r2SCAN meta-GGA run on amorphous InGaZnO₄, O atom (bonded to 3 In and 1 Zn; 3.51 Å from the defect) at an O vacancy holding two H (charge 0; as two H on metals; the missing O was bonded to 1 In and 2 Ga; nearest metals Ga at 2.0 Å, Ga at 2.0 Å, In at 2.4 Å, Zn at 2.9 Å and Zn at 3.0 Å) (remark: not checked against measurements; a learned potential made the glass; with the core hole its sign may differ) finished: initial-state O 1s binding-energy shift (relative to its element's mean in the defect-free film) = -0.17 eV, initial-state O 1s binding-energy shift (relative to the same atom without the defect) = 0.11 eV